With HSE06, we obtain for a (100)-oriented surface of RuLaNAs (P4/nmm) (film 4.0 angstroms in thickness) a calculated band gap of 0.00 eV.

With SevenNet-0+D3(BJ) (machine-learned potential), we obtain for scandium orthotantalate (Pmn21) a heat of formation of -3.11 eV atom⁻¹.